Computed values

compound  space group  case  method  remark  result
4H-SiC(0001), with one OH on each top Si atom  -  etch step (*C)3Si(OH) + HF(g) + H2O(g) → (*C)2SiF(OH) + *CH + H2O(g) (HF breaking the Si-C back bond, with H2O as the proton's relay), 0.98 nm² cell  r²SCAN+rVV10  not checked against measurements; a better way to the gas may need less; on the hexagonally stacked one of this polytype's two terraces  desorption energy E_des of the volatile product 0.47 eV
SiH3(NMe2) adsorbed on bare β-Si3N4(0001)  -  coverage 0.67 per nm², reacted: split into SiC2H8N (on N and Si) and H (on Si), 1 Si-H bond opened  HSE06-D3//r²SCAN+rVV10  not checked against measurements; the surface is metastable, as it has a lower form; other products may be lower  reactive chemisorption energy, gas-phase reference (negative = exothermic) -5.85 eV
O interstitial in amorphous In-Ga-Zn-O (In:Ga:Zn = 10:1:1)  -  at a site where it rests at charge 0 as a peroxide ion, with O bonded to Ga at 1.86 Å, In at 2.40 Å, and O bonded to Zn at 2.19 Å, In at 2.20 Å, In at 2.22 Å  r2SCAN meta-GGA  a learned potential made the glass; not checked against measurements, and a related check on crystals missed; one site in one model  E(0/-2) - E_VBM 0.42 eV
amorphous HfO2 with 6.7 OH per nm²  -  F atom (bonded to Xe, and to Hf of the surface) of intact adsorbed XeF2, coverage 0.84 per nm²  r²SCAN+rVV10  one small patch, and a learned potential made the glass; at best metastable, as a reacted form is lower  d(F–Xe) 2.04 angstrom; F–Hf bond length to the surface 2.45 angstrom; height above the topmost non-hydrogen atom of the adsorbate-free surface -0.9 angstrom
CHCCH* dissociation to CHC* + CH* on RuAl(100)-Al  -  -  harmonic transition-state theory on rev-vdW-DF2  this method missed its lab check on barriers  log10 of the forward rate coefficient in s⁻¹ at 200 °C -1.8; log10 of the forward rate coefficient in s⁻¹ at 300 °C 0.7; log10 of the forward rate coefficient in s⁻¹ at 400 °C 2.4; log10 of the reverse rate constant in s⁻¹ at 300 °C, per site at unit coverages 8.9
alpha-Al2O3  R-3c, No. 167  substitutional C impurity at the O site (C_O), charge -1, C2 symmetry, local vibrational mode: the highest of 2  RPBE at r²SCAN's lattice  its lab check passed, but had no case like this  harmonic vibrational wavenumber 984 cm^-1
NO(ads) on W(110)  -  periodic surface cell of 1.14 square nanometres  RPBE//rev-vdW-DF2  a forced packing, past saturation  average chemisorption or physisorption energy per adsorbate at 18.4 per nm², negative if bound -0.92 eV
H3PO4-mediated Ge–Si bond hydrolysis in Ge(SiH3)(OH)2–SiH3 (SiGe cluster model) in water  -  direct mechanism with no adduct intermediate, 3 additional explicit waters, etchant concentration 1 mol/L  r²SCAN-D4/SMD//B3LYP-D4  this method missed its lab check; a lower path may exist; ωB97M-V's barriers for Ge and SiGe are far above those from measured etch rates  Gibbs free energy barrier at 25 °C (largest rise from the reactants or any preceding minimum) 165.9 kJ mol⁻¹; decadic logarithm of the Eyring–Polanyi rate per bond in s⁻¹ at 25 °C with etchant at 1 mol dm⁻³ -16.3
bare Rh(111) slab  -  surface Rh atom (bonded to 9 Rh, and to Si of the adsorbate; 0.1 Å above the adsorbate-free surface's top heavy atom) beside reacted SiH3 (split into SiH (on Rh) and 2 × H (on Rh)), coverage = 1.01/nm2  r²SCAN ΔSCF on r²SCAN+rVV10 geometries  its lab check passed, but had no case like this; other products may be lower  Rh 3d5/2 core-electron binding energy (CEBE) from EF on a scale anchored to one measured line 306.98 eV; rhodium 3d5/2 core-electron binding energy shift (ΔCEBE) from the same level in the substrate -0.24 eV; initial-state component of the Rh 3d5/2 binding energy shift with respect to the substrate line -0.44 eV; final-state contribution to the Rh 3d5/2 core-level shift relative to the substrate peak 0.20 eV
clean Si(001)-2×1  -  band of the As-H stretch of AsH2 bonded to Si (the lower in wavenumber of 2 such; one mode per cell) at the reacting site after the step AsH3(g) → AsH2* + H* (at neighbouring atoms of two dimers in one row (bare Si and bare Ge)), 2.4 nm² cell  r²SCAN+rVV10  not checked against measurements; this method's intensities are noisy on Si and Ge, and weak ones by twofold or more; the product may have lower forms  IR intensity per cell with the field normal to the surface 0.8 km/mol
H-terminated Si(001)-(2×1)  -  neutral N atom on Si's site, computational cell spanning 2.36 nm^2  r²SCAN+rVV10  includes a rearrangement of the surface  change in the cell's outward dipole (with N in the top atomic layer, from the slab with N in the ninth atomic layer) 0.15 e Å; change in the cell's outward dipole (with N in the third atomic layer (between the dimer rows), from the slab with N in the ninth atomic layer) -0.01 e Å; change in the cell's outward dipole (with N in the third atomic layer (under a dimer row), from the slab with N in the ninth atomic layer) -0.02 e Å; change in the cell's outward dipole (with N in the fourth atomic layer (between the dimer rows), from the slab with N in the ninth atomic layer) -0.01 e Å; change in the cell's outward dipole (with N in the fourth atomic layer (under a dimer row), from the slab with N in the ninth atomic layer) 0.00 e Å; change in the cell's outward dipole (with N in the sixth atomic layer, from the slab with N in the ninth atomic layer) -0.01 e Å
a free-standing (-111) film of 5 cation layers cut from monoclinic (P21/c) Hf0.5Zr0.5O2  -  Hf and Zr in alternate planes, bare  r²SCAN+rVV10  not checked against measurements  mean metal–ligand bond distance ⟨d⟩ in metal layer 1 numbered from the surface and averaged over the two faces 2.114 angstrom; mean metal–ligand bond distance ⟨d⟩ in metal layer 2 numbered from the surface and averaged over the two faces 2.134 angstrom; mean metal–ligand bond distance ⟨d⟩ in metal layer 3 numbered from the surface and averaged over the two faces 2.133 angstrom
gaseous InO(OH)  -  name: hydroxooxoindium  ωB97X-D3(BJ)  -  harmonic normal-mode frequency no. 1 of 6 counted from the lowest 159 cm^-1; harmonic normal-mode frequency no. 2 of 6 counted from the lowest 162 cm^-1; harmonic normal-mode frequency no. 3 of 6 counted from the lowest 635 cm^-1; harmonic normal-mode frequency no. 4 of 6 counted from the lowest 814 cm^-1; harmonic normal-mode frequency no. 5 of 6 counted from the lowest 844 cm^-1; harmonic normal-mode frequency no. 6 of 6 counted from the lowest 3889 cm^-1
H interstitial solute at the Sigma 3 (111) symmetric tilt grain boundary with [1-10] tilt axis in CsCl-type IrAl  -  1 solute atom per 0.62 nm²  RPBE  not checked against measurements; the fracture surfaces are metastable  change in ideal work of separation per segregant atom, Rice-Wang thermodynamic model, segregant at its most favourable site on either fracture surface (negative if embrittling) -0.95 eV
Si(001)-2×1 with H background coverage around the reaction site and one Sn surface atom at the nearest like site not bonded to that site  -  reaction Si2H6(g) → SiH3* + SiH3* (dissociative adsorption) at the two atoms of one dimer (bare Si and bare Si), 2.36 nm² simulation cell  transition-state theory on r²SCAN+rVV10  this method missed its lab check on barriers  lg(r/s⁻¹) per free surface site, gas → TS, 1 Torr, 400 °C 1.4; lg(r/s⁻¹) per free surface site, gas → TS, 1 Torr, 600 °C 1.6; lg(r/s⁻¹) per free surface site, gas → TS, 1 Torr, 800 °C 1.8; lg(r/s⁻¹) per free surface site, gas → TS, 1 Torr, 1000 °C 1.9; base-10 logarithm of the rate constant (s⁻¹) at 400 °C, with the adsorbed state as the initial state 9.2; base-10 logarithm of the rate constant (s⁻¹) at 600 °C, with the adsorbed state as the initial state 10.0
one Al atom on a free-standing trigonal-prismatic (1H) TaS2 monolayer missing one S atom from its upper face  -  adsorbed from above  rev-vdW-DF2  -  electrons lost by Al according to Bader charge analysis 1.04 e; Hirshfeld atomic spin moment, Al 0.00 μB; total magnetization 0 μB; d_min(Al–S) 2.31 angstrom; d_min(Al–Ta) 2.71 angstrom
pre-reaction complex of the gas-phase ligand exchange RhF6 + SiH2Cl2 → RhClF5 + SiH2ClF  -  quartet electronic state  PW6B95-D3(BJ)//ωB97X-D3(BJ)  not checked against measurements  ΔH(298 K) relative to separated reactants -98.9 kJ mol⁻¹
isolated system of one neutral carbon atom and one neutral strontium atom  -  most stable electronic state found, E = 0 for the dissociated atoms  scalar-relativistic CCSD(T)  not checked against measurements  two-body interaction energy at 0.4 Å separation 955.0 eV; two-body interaction energy at 0.45 Å separation 692.3 eV; two-body interaction energy at 0.5 Å separation 514.9 eV; two-body interaction energy at 0.6 Å separation 303.1 eV; two-body interaction energy at 0.7 Å separation 186.1 eV; two-body interaction energy at 0.8 Å separation 114.1 eV
L12 TiPt3  Pm-3m  -  PBEsol + Boltzmann transport with electron-phonon scattering  the same calculation in r2SCAN missed its lab check  intrinsic (phonon-limited) resistivity ρ at 295 K 13.6 μΩ cm; λ_mfp at 295 K, from ρλ/ρe-ph 23.9 nm
amorphous Ta2O5 with 4.7 OH per nm²  -  reaction O-H* + Hf(NMe2)4 → O-Hf(NMe2)3* + HNMe2 (Hf(NMe2)4 = tetrakis(dimethylamido)hafnium) at a full inhibitor layer of bis(dimethylamino)dimethylsilane (bound by SiMe2(NMe2)2 + H* → SiC4H12N* + C2H7N; 3.1 per nm²), less one molecule per cell,, 1.27 nm² cell, gas at 10 Pa  transition-state theory on ωB97M-V//r²SCAN+rVV10  not checked against measurements; from a constrained structure, not a true saddle; one patch of a glass that a learned potential made; the slab has a lower form; with estimated vibrations  log₁₀ of the net reaction rate per surface site (s⁻¹) at 150 °C, side reactions ignored 0.7; log₁₀ of the net reaction rate per surface site (s⁻¹) at 250 °C, side reactions ignored -0.7; log₁₀ of the net reaction rate per surface site (s⁻¹) at 350 °C, side reactions ignored -1.7
adsorbate-free Ru(0001) surface  -  ordered monolayer of the carboxylic acid C5H10O2 (R-COOH → RCOO* + ½ H2, R = butyl), packing density 4.54 molecules/nm², 2 per supercell  r²SCAN+rVV10 on rev-vdW-DF2 geometries  not checked against measurements  monolayer formation energy per molecule from the uncoated substrate and the vapor (negative values favorable) -1.90 eV; substrate work function before coating 5.16 eV
CsCl-type GaRu  -  single-crystalline, specularity parameter p = 0, average over crystal orientations  PBEsol + a Boltzmann size-effect model  not checked against measurements; its bulk resistivity comes from a calculation that missed its lab check  resistivity of a 5 nm wide square wire at 295 K 22.3 μΩ cm; resistivity of a 10 nm wide square wire at 295 K 16.3 μΩ cm; resistivity of a 20 nm wide square wire at 295 K 13.4 μΩ cm; resistivity of a 50 nm wide square wire at 295 K 11.8 μΩ cm
Zr_Al at the 180° domain wall parallel to (10-10) in hexagonal wurtzite AlN  -  zigzag IDB* wall, defect charge q = +1, A_wall = 93 Å² per defect, flat-wall switching path  r²SCAN+rVV10  not checked against measurements; uncorrected for its images' field, which can attract the wall  Ea for the wall step through the defect, easier direction 2.844 eV; energy barrier for the domain wall to step through the defect in the harder direction 2.844 eV; largest overall uphill energy for the domain wall to get past the defect, easier of the two directions 3.182 eV; overall activation energy for the domain wall to cross the defect, harder direction 3.188 eV
hydroxylated MgO(111), with 13.1 bridging OH per nm²  -  Cl atom (no bond to the surface; accepting 3 H bonds from O) of reacted HCl (split into Cl (with no bond to the surface) and H (on O)), coverage 1.09 per nm²  PBEsol ΔSCF on r²SCAN+rVV10 geometries  not checked against measurements; other products may be lower  Cl 2p3/2 core-level shift with respect to H-bound Cl in gaseous HCl -6.82 eV
the reaction Ti(N(CH3)2)Cl2* → TiCl2* + N(CH3)2* on Al-terminated γ-TiAl(110)  -  -  optB88-vdW//rev-vdW-DF2  the same calculation in rev-vdW-DF2 missed its lab check  activation energy from the adsorbed reactant 0.92 eV
Hg2Rh  P4/mmm, No. 123  structure optimized with r2SCAN  r2SCAN meta-GGA  -  ⟨vF⟩ 8.92 ×10⁵ m/s
isolated system of one neutral oxygen atom and one neutral zirconium atom  -  most stable electronic state found, E = 0 for the dissociated atoms  scalar-relativistic CCSD(T)  not checked against measurements; less sure, as one determinant describes the pair poorly  two-body interaction energy at 0.7 Å separation 218.9 eV
bare Mo(110) slab  -  Mo atom (bonded to 2 O and 2 Cl, and to 2 Mo of the surface) of intact adsorbed MoO2Cl2, coverage = 0.89/nm2  RPBE ΔSCF on r²SCAN+rVV10 geometries  its lab check passed, but had no case like this; partly dissociated, with a bond stretched by over 18%; at best metastable, as a reacted form is lower; less sure for a transition metal in a compound  Mo 3d5/2 core-electron binding energy (CEBE) from EF on a scale anchored to one measured line 228.08 eV; molybdenum 3d5/2 core-electron binding energy shift (ΔCEBE) from the same level in the substrate 0.18 eV
Ag2Si2Sr  I4/mmm, No. 139  structure optimized with r2SCAN  r²SCAN + Boltzmann transport with a constant mean free path  this method missed its lab check; a component's sign depends on the scattering that is assumed; the bands' parts of the mean Hall coefficient nearly cancel, so unequal scattering could change even its sign  ordinary Hall coefficient R0 at 295 K in a weak field parallel to a (negative for electron-like carriers) -0.694 ×10⁻¹⁰ m³/C; ordinary Hall coefficient R0 in the low-field limit (T = 295 K, H ∥ c, negative for electrons) 0.067 ×10⁻¹⁰ m³/C; orientationally averaged weak-field ordinary Hall coefficient at 295 K -0.440 ×10⁻¹⁰ m³/C
Fe_4 cluster on the bare TiN(111) surface with Ti as the outermost layer  -  lowest total energy among the structures sampled, no cluster-surface reaction  RPBE  the same calculation in r2SCAN+rVV10 missed its lab check; the program warned about an electronic state; the slab's magnetism may be an artefact; its magnetic state differs between methods  energy required to detach a single atom from the cluster onto the bare surface as an isolated adatom 0.36 eV
As_Si substitutional defect at the coincidence-site interface of tetragonal-phase WSi2(110) and Ta-terminated WC-structured TaN(0001)  -  A = 0.71 nm² per solute, coincidence lattice of 4:9 surface meshes, azimuthal rotation 0.2°, TaN strained by 3.1% and 2.3%  RPBE  not checked against measurements; an idealized interface, with no sites tried inside the TaN  ΔE_seg for the lowest-energy segregation site, bulk WSi2 substitutional reference (negative = attractive) -0.43 eV
α-cristobalite SiO2(101) surface with 4.9 single silanol groups per nm²  -  C atom (in C6H14NSi; bonded to 2 H and 2 C; one of 2 alike) of the adsorbed product of the step O-H* + SiMe3(NC4H8) → O-SiMe2(NC4H8)* + CH4, coverage = 0.61/nm2  HSE06 ΔSCF on r²SCAN+rVV10 geometries  not checked against measurements; the product may have lower forms  core-level C 1s binding-energy shift (relative to C bonded to 2 H and 2 C in gaseous SiMe3(NC4H8)) 0.01 eV